DFT results

Within r2SCAN+rVV10, Sr4P2Te (space group Fd-3m) is found to have a highest phonon frequency of 280 cm-1, a mean phonon frequency of 134 cm-1, a Debye temperature of the mean phonon frequency of 258 K, a widest phonon gap of 14 cm-1, a zero point energy of 25.0 meV/atom and an isochoric specific heat at 298 K of 0.310 J/(g K).